[PBEsol] PtNi₂ (#12): DOS within ~0.4 eV of E_F = 1.500 states/eV per atom, spin polarization near the Fermi level = -45.36 %, highest spin moment of any atom = 0.704 μ_B
[PBEsol] Ba₂NiO₄ (#139), neutral nickel vacancy defect, 35-atom cell: DOS within ~0.4 eV of E_F = 0.852 states/eV per atom, spin polarization near the Fermi level = -24.02 %, total magnetization of the cell = 3.683 μ_B, highest spin moment of any atom = 0.480 μ_B
[r2SCAN] LaCu3Ga4 (P4/mmm): DOS within ~0.4 eV of E_F = 0.428 states/eV per atom
[PBEsol] LaY₂AlC (#123), neutral carbon vacancy defect, 40-atom cell: DOS within ~0.4 eV of E_F = 0.640 states/eV per atom
[PBEsol] Ba₂As (#62): DOS within ~0.4 eV of E_F = 0.839 states/eV per atom
[r2SCAN] CuTiGe (#62), arsenic incorporated on the germanium sublattice, 25% As: DOS within ~0.4 eV of E_F = 0.604 states/eV per atom
[r2SCAN+SOC] Sc₆Cu₅Zn (#65): DOS within ~0.4 eV of E_F = 0.702 states/eV per atom
[r2SCAN] ScHf₂N₃ (#164), bismuth incorporated on the hafnium sublattice, 1 in 8: DOS within ~0.4 eV of E_F = 0.246 states/eV per atom